Computed values

With r2SCAN meta-GGA, we obtain for the (014) surface of NaTa3O8 (P21/c) a surface energy σ of 1.1 J/m2.